At the r2SCAN level, Na₃Li₃Zn₂NiO₆ (P31m) shows a total magnetic moment per atom of 0.13 μB/atom.

According to r²SCAN+D3(BJ)-ATM, a two-dimensional (2D) nanosheet of PdBr₃ (C2/m) (1 layer thick) has an E_vac − E_F of 5.88 eV.

At the vdW-DF3-opt1 level, the (0 1 0) YScO₄ surface (Cm) (8.9 Å thick) shows a VBM depth below vacuum of 4.35 eV.

According to PBEsol, a thin (0001)-oriented layer of Mg₃YSc₃ (~13 Å thick, indexed on the ordered crystal's axes, outermost Mg replaced by In) has an average nearest-neighbor distance of 3.048 Å, an out-of-plane distance between the outermost atoms of 10.78 Å and a substituent–host NN distance in the slab of 2.978 Å.